According to LDA, the La-Ni-Pb compound La4Ni3Pb4 in R3, No. 146 has a mean density of states in a window of roughly ±0.4 eV centred on E_F of 0.783 states/eV per atom.
At the r²SCAN level, Rb2KNaPb4Sb4 in Cm shows a bulk modulus B_0 of 20 GPa.
According to r²SCAN, Mg substituting for Al in Mn2AlB2 MAB phase in Cmmm (1 in 5) has a mean density of states in a window of roughly ±0.4 eV centred on E_F of 0.347 states/eV per atom, a spin polarisation near the Fermi level of 25.28 %, a total spin magnetic moment of the cell of 3.973 μB and a largest on-site spin moment of 0.986 μB.
At the HSE level, the Pd-Cd compound Pd2Cd in P-1, No. 2 shows an atomic volume of 16.4 Å³ per atom.